Computed values

Q: What does ωB97X-D3(BJ) give for the gas-phase oxidative addition of CH3CH2I to Rh(Me-amd)(CO), giving Rh(Me-amd)(C2H5)I(CO) (Me-amd: N,N'-dimethylacetamidinate)?
A: The 298 K reaction entropy at 1 bar is -186.0 J/(mol K) and the ZPE contribution to the enthalpy of reaction is 4.6 kJ mol⁻¹.

Task: estimate the HSE06+rVV10 on r2SCAN+rVV10 geometries result for Zr single atom + V_S(top) + V_S(bottom), nearest pair, in free-standing 1T-ZrS2 monolayer (remark: the same calculation in r2SCAN+rVV10 missed its lab check; the empty opening is metastable).
Answer: E_sheet + E_free atom − E_sheet+atom at the most stable site 6.57 eV, transition-state energy relative to the isolated atom, for passage through the sheet -4.17 eV, energy at the most stable site relative to an adatom on the pristine sheet -1.00 eV and energy of the penetration transition state referenced to the adatom on the pristine sheet 1.40 eV

Task: estimate the DFT (r2SCAN) result for a Ga atom (bonded to 5 O; 3.95 Å from the defect) at an O vacancy holding one H (charge +1; as H on metal; the missing O was bonded to 1 Ga and 3 Zn; nearest metals Zn at 2.0 Å, Zn at 2.0 Å, Ga at 2.1 Å, Zn at 2.1 Å and Ga at 3.2 Å) in amorphous GaZnO_x (Ga/Zn = 1/1) (remark: not checked against measurements; a learned potential made the glass; without the cell's charged background, about 0.2 eV higher per unit of positive charge; with the core hole its sign may differ).
Answer: ΔEB(Ga 1s, initial state) with respect to the pristine-film Ga average -0.24 eV and initial-state Ga 1s core-level shift (CLS) from the same atom's binding energy in the pristine structure -0.10 eV

Q: What does DFT-PBEsol give for platinum atoms randomly occupying ruthenium lattice sites in RuAl (Pm-3m) (c = 2.8/100 per lattice site, or 6% relative to Ru sites only)?
A: The atomic RMSD from ideal lattice sites is 0.03 Å and the greatest principal strain in any simulation cell with respect to the perfect crystal of equal volume, uncertain by ≤2 points is 0.1 %.